Calculated properties

Compound; Space group; Case; Theory; Remark; Result
orthorhombic La4CoBiSb; Amm2; -; r2SCAN+rVV10; -; mean density of states in a window of roughly ±0.2 eV centred on E_F 0.658 states/eV per atom
monoclinic LaRuPbSi; P21/m; ε_[010] = +2%, uniaxial; LDA; -; mean density of states in a window of roughly ±0.2 eV centred on E_F 0.424 states/eV per atom
Cs2RhBr5; P4/mmm; on the lattice of Cs2RhCl5; WC; doubtful; mean density of states in a window of roughly ±0.2 eV centred on E_F 0.732 states/eV per atom
cubic WCo2; Fd-3m; spin-restricted; LDA (VWN); -; mean density of states in a window of roughly ±0.2 eV centred on E_F 1.650 states/eV per atom
trigonal NiCu3InBi; P3m1; -; WC; -; mean density of states in a window of roughly ±0.2 eV centred on E_F 0.431 states/eV per atom
Nb2ZrSe4Te2; P-3m1; -; r2SCAN+D3(BJ); -; mean density of states in a window of roughly ±0.2 eV centred on E_F 0.536 states/eV per atom
A15 triniobium tin; Pm-3n; (001) biaxial strain, ε_∥ = +3%, ε_⊥ = 0; LDA (VWN); -; mean density of states in a window of roughly ±0.2 eV centred on E_F 1.390 states/eV per atom
tetragonal Ta5WMn4; P4/mmm; under an applied pressure of 3 GPa; HISS; -; mean density of states in a window of roughly ±0.2 eV centred on E_F 0.287 states/eV per atom
tetragonal Ag4Mg5Tl; P4/mmm; at the lattice parameters of Ag4Mg5Al; SCAN+rVV10; doubtful: it relaxed to a cell whose proportions differ from the given one's by over 8%; mean density of states in a window of roughly ±0.2 eV centred on E_F 0.255 states/eV per atom
monoclinic NbMn2Te6; C2/m; -; vdW-DF-cx; -; "mean density of states in a window of roughly ±0.2 eV centred on E_F 0.524 states/eV per atom; spin polarisation of the electronic states near the Fermi level -27.65 %; largest local spin magnetic moment μ_spin 2.658 μ_B"
rhombohedral AgNi3Cu3Al; R3m; -; mBEEF; -; mean density of states in a window of roughly ±0.2 eV centred on E_F 0.527 states/eV per atom
tetragonal CoRhNi4Zn2C2; I4/mmm; -; SCAN; -; mean density of states in a window of roughly ±0.2 eV centred on E_F 0.664 states/eV per atom
rhombohedral GaCoF6; R-3; under an applied pressure of 5 GPa; r²SCAN; -; "mean density of states in a window of roughly ±0.2 eV centred on E_F 0.630 states/eV per atom; spin polarisation of the electronic states near the Fermi level -100 %; largest local spin magnetic moment μ_spin 3.242 μ_B"
Ta2AlC MAX phase; P63/mmc; -; LDA; -; mean density of states in a window of roughly ±0.2 eV centred on E_F 0.341 states/eV per atom
monoclinic Mn2Fe3Co2Pt; C2/m; -; r²SCAN; -; "mean density of states in a window of roughly ±0.2 eV centred on E_F 0.420 states/eV per atom; spin polarisation of the electronic states near the Fermi level -35.22 %; largest local spin magnetic moment μ_spin 3.558 μ_B"
orthorhombic PtCuF4; Immm; -; LDA+SOC; -; "mean density of states in a window of roughly ±0.2 eV centred on E_F 0.636 states/eV per atom; largest local spin magnetic moment μ_spin 0.289 μ_B; maximum absolute local orbital moment 0.042 μ_B"